Simulation summary

We ran DFT (PBE) on a sheet of ordered W0.5Mo0.5Te2 and found that its mean in-plane stiffness (2D Young's modulus) is 81.91 N/m.